Computed values

Calculations on Mg substituting for Ba in rhombohedral BaTiO3 [R3m] (1 in 9) with DFT-r2SCAN yield a lattice constant a of 5.653 Å, a lattice constant c of 6.991 Å and a change in volume per atom of -0.961 %. With vdW-DF-cx, we obtain for a MgLa₂Y(100) slab [I4̄m2, #119] (7.4 Å thick) (remark: doubtful: it includes the strain energy of another functional's geometry) a surface energy of 1.09 J/m². Calculations on Ag₄AlGa₃S₈ [C2, #5] with DFT-HSE06 yield a density of 4.436 g/cm³, a mean distance to the nearest neighbour of 2.349 Å, a lattice constant a of 8.143 Å, a lattice constant b of 10.43 Å, a lattice constant c of 8.142 Å and a β of the conventional cell of 90.00 °. Calculations on a Ta₂MoMn(110) slab [P4/mmm, #123] (6.6 Å thick) with DFT-PBEsol (remark: doubtful) yield a spin polarisation near the Fermi level of -13.84 %. With SevenNet-l3i5 (machine-learned potential), we obtain for the (001) surface of Fe2GeO5 [Cmcm] (9.4 Å film) a surface energy of 0.99 J/m². Calculations on a neutral F interstitial in ZnPo [F-43m] (32-atom cell, Zn-rich) with PET-MAD-S 1.6 (machine-learned potential) yield a formation energy of -2.20 eV. With DFT-PBEsol, we obtain for a K₃In₂Br₅(110) slab [I4/mmm, #139] (9.8 Å thick) an ionization potential of 4.46 eV. With DFT-PBEsol, we obtain for Ti3VN4 [Pm-3m] a net magnetic moment of 0.09 μB per atom. Calculations on a Rb₃BAs₂(110) slab [C2/c, #15] (19.5 Å thick) with DFT-HSE06 yield a mean distance to the nearest neighbour of 2.595 Å, a distance between the film's outermost nuclei of 17.94 Å and a shortest distance between two atoms of 1.862 Å. With DFT-PBEsol, we obtain for a neutral vacant gold site (VAu) in HfNiAuAl [P3̄m1, #164] (simulation box of 32 atoms) a density of states within about 0.4 eV of the Fermi level of 0.489 states/eV per atom. Calculations on Cu₂AgAuGa₄O₈ [C2/m, #12] with DFT-HSE06 yield an energy of mixing from AgAu3Ga4O8 and Cu3AgGa4O8 in the R-3m structure of 0.760 meV/atom. With DFT-PBEsol, we obtain for neutral interstitial oxygen (Oᵢ) in FePd₂Cu [P4/mmm, #123] (simulation box of 32 atoms) a largest shift of a host atom of 0.287 Å. With PET-OMat-S+D3(BJ) (machine-learned potential), we obtain for Ga₈SeS₇ [Cm, #8] a volume of 21.9 Å³ per atom. With DFT-HSE06, we obtain for RuRh3 [P63/mmc] a density of states within about 0.2 eV of the Fermi level of 1.132 states/eV per atom. Calculations on a fluorite-type radium fluoride(110) slab (4.5 Å thick) with DFT-HSE06 yield a mean distance to the nearest neighbour of 2.598 Å, a distance between the film's outermost nuclei of 2.125 Å and a shortest distance between two atoms of 2.598 Å. With r2SCAN+D3(BJ), we obtain for a two-dimensional crystal of HfVSnS₆ [Cm, #8] (1-layer slab) a cleavage energy of 0.34 J/m².